DFT results

1. H3Mo2Re2 (space group #55): r2SCAN G 199 GPa, E-modulus 494 GPa
2. FFeLiO4S (space group #15): r2SCAN+U G 33 GPa, E-modulus 87 GPa
3. AsFeLi (space group #129): r2SCAN G 36 GPa, E-modulus 87 GPa
4. Li2CaB6Te2 (space group Aea2): r2SCAN+rVV10 G 25 GPa, E-modulus 63 GPa
5. HfNbMoAu (space group P4/nmm): r2SCAN G 49 GPa, E-modulus 136 GPa
6. Cr2SSe2 (space group #15): r2SCAN+rVV10 G 50 GPa, E-modulus 121 GPa
7. TaFe3Co8Ga4 (space group P4/mmm): r2SCAN G 101 GPa, E-modulus 258 GPa
8. AgAsAuIn3Te4 (space group #5): r2SCAN+rVV10 G 12 GPa, E-modulus 32 GPa
9. Ag2Cu2Fe5NaSe10 (space group #82): r2SCAN+U G 13 GPa, E-modulus 37 GPa
10. Co4GaPt4 (space group #139): r2SCAN G 64 GPa, E-modulus 174 GPa
11. Al10Co3Fe7 (space group #10): r2SCAN G 100 GPa, E-modulus 244 GPa
12. Bi2CaO8Sn (space group #3): r2SCAN G 52 GPa, E-modulus 138 GPa